| Compound | Method | Energy of the triplet relative to the singlet [kJ/mol] |
|---|---|---|
| gaseous Mo(N(CH3)2)3(NH2NH) | r²SCAN-D4//ωB97X-D3(BJ) | 18.6 |
| gaseous Rh(CH3CH2O)Cl2 | ωB97M-V//ωB97X-D3(BJ) | 11.5 |